- Ga$_4$Mo$_2$Er (space group I4/mmm): DFT-r2SCAN formation enthalpy -0.41 eV/atom
- TaPbSe$_2$ (space group P$\bar{6}$m2): DFT-r2SCAN formation enthalpy -0.77 eV/atom
- K6Mn7Sb3O18 (space group P1): r2SCAN+U formation enthalpy -1.88 eV/atom
- SnPdZr (space group F$\bar{4}$3m): DFT-PBEsol formation enthalpy -0.83 eV/atom
- Co$_2$AsO$_4$F (space group I4$_1$/amd): r2SCAN+U+rVV10 formation enthalpy -1.60 eV/atom
- MnSe$_2$H$_2$ (space group Fdd2): r2SCAN+rVV10 formation enthalpy -0.34 eV/atom
- NbScO$_3$ (space group R32): DFT-r2SCAN formation enthalpy -3.03 eV/atom
- Eu$_4$Se$_3$F$_4$ (space group Amm2): DFT-r2SCAN formation enthalpy -3.09 eV/atom
- LiBaLaWO6 (space group I-4): DFT-HSE06 formation enthalpy -2.78 eV/atom
- Tl$_5$Na$_3$S$_8$ (space group C2): DFT-r2SCAN formation enthalpy -0.59 eV/atom
- CrCl$_2$ (space group C2/m): r2SCAN+U+rVV10 formation enthalpy -1.35 eV/atom; vs measured: CrCl2 (orthorhombic, Pnnm): formation enthalpy = -94.5 kcal/mol, or -1.37 eV/atom (298 K)
- SmBeHS2 (space group P63mc): DFT-r2SCAN formation enthalpy -1.37 eV/atom